Computed values

formula & symmetry & theory & result \\
\hline
Rh$_4$Zn$_2$AlSn & P4/mmm & r²SCAN & average partial charge on rhodium by Bader partitioning -0.94 e; average partial charge on zinc by Bader partitioning 0.50 e; average partial charge on aluminum by Bader partitioning 1.97 e; average partial charge on tin by Bader partitioning 0.80 e \\
Ta$_5$Al$_3$C & P6$_3$/mcm & r²SCAN & average partial charge on tantalum by Bader partitioning 0.47 e; average partial charge on aluminum by Bader partitioning -0.15 e; average partial charge on carbon by Bader partitioning -1.88 e \\
C9H10CoO9 & P-1 & r2SCAN+U+rVV10 & average partial charge on cobalt by Bader partitioning 1.48 e; average partial charge on hydrogen by Bader partitioning 0.48 e; average partial charge on carbon by Bader partitioning 0.57 e; average partial charge on oxygen by Bader partitioning -1.26 e \\
Ba$_2$Au$_3$In$_6$ & P$\bar{6}$2m & r²SCAN & average partial charge on barium by Bader partitioning 1.32 e; average partial charge on gold by Bader partitioning -1.13 e; average partial charge on indium by Bader partitioning 0.13 e \\
SrAu$_2$Sn & Pnma & r²SCAN & average partial charge on strontium by Bader partitioning 1.45 e; average partial charge on gold by Bader partitioning -0.88 e; average partial charge on tin by Bader partitioning 0.32 e \\
Ni6CuSb & P-6m2 & r²SCAN & average partial charge on nickel by Bader partitioning -0.07 e; average partial charge on copper by Bader partitioning 0.05 e; average partial charge on antimony by Bader partitioning 0.35 e \\
La$_3$RuPd$_2$ & Cmmm & r²SCAN & average partial charge on lanthanum by Bader partitioning 1.31 e; average partial charge on ruthenium by Bader partitioning -1.44 e; average partial charge on palladium by Bader partitioning -1.25 e \\
Ca$_2$ScPt$_4$Ga$_3$ & P$\bar{4}$m2 & r²SCAN & average partial charge on calcium by Bader partitioning 1.45 e; average partial charge on scandium by Bader partitioning 1.59 e; average partial charge on platinum by Bader partitioning -1.36 e; average partial charge on gallium by Bader partitioning 0.32 e \\
CePaO$_4$ & I4$_1$/amd & r²SCAN & average partial charge on cerium by Bader partitioning 2.21 e; average partial charge on protactinium by Bader partitioning 2.93 e; average partial charge on oxygen by Bader partitioning -1.29 e \\
La$_4$B$_4$Cl$_5$ & C2/m & r²SCAN & average partial charge on lanthanum by Bader partitioning 1.76 e; average partial charge on boron by Bader partitioning -0.75 e; average partial charge on chlorine by Bader partitioning -0.81 e \\
SrNbGe$_3$ & P6$_3$/mmc & r²SCAN & average partial charge on strontium by Bader partitioning 1.37 e; average partial charge on niobium by Bader partitioning 0.89 e; average partial charge on germanium by Bader partitioning -0.75 e \\
CeNiAl4 & Cmcm & r²SCAN & average partial charge on cerium by Bader partitioning 1.16 e; average partial charge on nickel by Bader partitioning -3.49 e; average partial charge on aluminum by Bader partitioning 0.58 e \\
Zr$_6$Al$_2$S & P2$_1$/c & r²SCAN & average partial charge on zirconium by Bader partitioning 0.84 e; average partial charge on aluminum by Bader partitioning -1.63 e; average partial charge on sulfur by Bader partitioning -1.77 e \\
BiAlSCl4 & I-4 & r2SCAN+rVV10 & average partial charge on bismuth by Bader partitioning 1.49 e; average partial charge on aluminum by Bader partitioning 2.46 e; average partial charge on sulfur by Bader partitioning -0.77 e; average partial charge on chlorine by Bader partitioning -0.79 e \\
Sc2W4Al3C3 & C2/c & r²SCAN & average partial charge on scandium by Bader partitioning 1.58 e; average partial charge on tungsten by Bader partitioning 0.05 e; average partial charge on aluminum by Bader partitioning 0.59 e; average partial charge on carbon by Bader partitioning -1.70 e \\
C$_6$H$_3$N$_2$SBr & P$\bar{1}$ & r2SCAN+rVV10 & average partial charge on carbon by Bader partitioning 0.17 e; average partial charge on hydrogen by Bader partitioning 0.09 e; average partial charge on nitrogen by Bader partitioning -1.34 e; average partial charge on sulfur by Bader partitioning 1.49 e; average partial charge on bromine by Bader partitioning -0.06 e \\
ordered Zr$_{0.5}$Ti$_{1.5}$Co & Cmcm & r²SCAN & average partial charge on zirconium by Bader partitioning 1.02 e; average partial charge on titanium by Bader partitioning 0.90 e; average partial charge on cobalt by Bader partitioning -1.87 e \\
FeNi & Pnma & r²SCAN & average partial charge on iron by Bader partitioning 0.34 e; average partial charge on nickel by Bader partitioning -0.34 e \\
Zr$_3$Au$_5$ & P4/mmm & r²SCAN & average partial charge on zirconium by Bader partitioning 1.73 e; average partial charge on gold by Bader partitioning -1.04 e \\
CaPdIn5 & P4/mmm & r²SCAN & average partial charge on calcium by Bader partitioning 1.29 e; average partial charge on palladium by Bader partitioning -0.89 e; average partial charge on indium by Bader partitioning -0.08 e \\
G-phase Sc$_6$Co$_{16}$Si$_7$ & - & r²SCAN & average partial charge on scandium by Bader partitioning 1.53 e; average partial charge on cobalt by Bader partitioning -0.50 e; average partial charge on silicon by Bader partitioning -0.17 e \\
SrCaCoF7 & Pnma & r2SCAN+U & average partial charge on strontium by Bader partitioning 1.75 e; average partial charge on calcium by Bader partitioning 1.70 e; average partial charge on cobalt by Bader partitioning 2.01 e; average partial charge on fluorine by Bader partitioning -0.78 e \\
Hf$_2$MnAu & P4/mmm & r²SCAN & average partial charge on hafnium by Bader partitioning 1.19 e; average partial charge on manganese by Bader partitioning -0.84 e; average partial charge on gold by Bader partitioning -1.55 e \\
Ca$_3$Zn$_2$In & P4/mmm & r²SCAN & average partial charge on calcium by Bader partitioning 1.30 e; average partial charge on zinc by Bader partitioning -1.30 e; average partial charge on indium by Bader partitioning -1.30 e \\
RaWO$_4$ & I4$_1$/a & r²SCAN & average partial charge on radium by Bader partitioning 1.73 e; average partial charge on tungsten by Bader partitioning 2.94 e; average partial charge on oxygen by Bader partitioning -1.17 e \\
BaCeCuS$_4$ & P2$_1$/m & r²SCAN & average partial charge on barium by Bader partitioning 1.49 e; average partial charge on cerium by Bader partitioning 1.95 e; average partial charge on copper by Bader partitioning 0.51 e; average partial charge on sulfur by Bader partitioning -0.99 e \\
LaIr$_2$Ge$_4$ & Pnma & r²SCAN & average partial charge on lanthanum by Bader partitioning 1.49 e; average partial charge on iridium by Bader partitioning -1.11 e; average partial charge on germanium by Bader partitioning 0.18 e \\
Li$_2$YPuS$_4$ & P2/m & r²SCAN & average partial charge on lithium by Bader partitioning 0.91 e; average partial charge on yttrium by Bader partitioning 2.02 e; average partial charge on plutonium by Bader partitioning 1.81 e; average partial charge on sulfur by Bader partitioning -1.41 e \\
CsRbHBr$_3$ & Cmcm & r2SCAN+rVV10 & average partial charge on cesium by Bader partitioning 0.85 e; average partial charge on rubidium by Bader partitioning 0.85 e; average partial charge on hydrogen by Bader partitioning 0.27 e; average partial charge on bromine by Bader partitioning -0.66 e \\
Sr$_2$AmRuO$_6$ & P2$_1$/c & r²SCAN & average partial charge on strontium by Bader partitioning 1.62 e; average partial charge on americium by Bader partitioning 2.18 e; average partial charge on ruthenium by Bader partitioning 1.93 e; average partial charge on oxygen by Bader partitioning -1.22 e \\
La3Fe8B6 & Fmmm & r²SCAN & average partial charge on lanthanum by Bader partitioning 1.34 e; average partial charge on iron by Bader partitioning 0.15 e; average partial charge on boron by Bader partitioning -0.87 e \\
Ca$_3$Ag$_4$Al$_4$ & I$\bar{4}$3m & r²SCAN & average partial charge on calcium by Bader partitioning 1.41 e; average partial charge on silver by Bader partitioning -1.99 e; average partial charge on aluminum by Bader partitioning 0.94 e \\